Computed values

In5AlP2As4 [P3m1], Te substituting for P (next to 3 Al and 1 In), 1 in 8
functional: r2SCAN meta-GGA
a: 4.247 Å
c lattice constant: 20.84 Å
⟨d⟩ from the doped site to its 4 NNs: 2.838 Å
relative change in volume per atom: 1.962 %

skippenite (Bi₂Se₂Te) [R3̄m], substitutional silicon on the selenium site (Si_Se), 1 in every 14 substituted
functional: r2SCAN+D3(BJ)
energy of substitution: 2.8 eV

Nb₂SSe₃ [P6̄m2], substitutional antimony on the niobium site (Sb_Nb) (site 1 of 3), 1 in every 12 substituted
functional: DFT-LDA
density of electronic states g(E) within roughly 0.4 eV on either side of the Fermi level: 0.686 states/eV per atom

CoPdNi2Si4 [Pm]
functional: DFT (PBEsol)
enthalpy of formation: -0.6 eV atom⁻¹

W2Fe3P [P63/mmc], (10-10) surface, 12.3 Å film
functional: DFT (PBEsol)
density of electronic states g(E) within roughly 0.2 eV on either side of the Fermi level: 1.195 states/eV per atom
spin polarisation of the electronic states near the Fermi level: -15.29 %
maximum spin magnetic moment on a single atom: 2.140 μ_B

C15 TaV2 [Fd-3m]
functional: DFT-LDA
density of electronic states g(E) within roughly 0.4 eV on either side of the Fermi level: 1.348 states/eV per atom

As₃PSe₆ [Cm]
functional: HSE06+D3
calculated bandgap energy: 1.2 eV

Ti₂MnPt₂CuAl₂ [P4̄m2]
functional: r2SCAN meta-GGA
a: 4.280 Å
c lattice constant: 6.097 Å

AuSnSb2 [Cmmm], (100) surface, 11.8 Å film
functional: HSE06 hybrid DFT
remark: doubtful: it includes the strain energy of another functional's geometry
surface energy per unit area: 0.2 J/m^2

Ir [I4/mmm], arsenic at a substitutional site (As_Ir), 1 in every 36 substituted
functional: DFT-LDA
density of electronic states g(E) within roughly 0.4 eV on either side of the Fermi level: 0.974 states/eV per atom

Ti₅NbC₃N₃ [P3m1]
functional: r2SCAN meta-GGA
a: 3.042 Å
c lattice constant: 14.99 Å

Mg3Zn2CdS3Se3 [Cm]
functional: HSE06 hybrid DFT
average volume per atom: 24 A^3/atom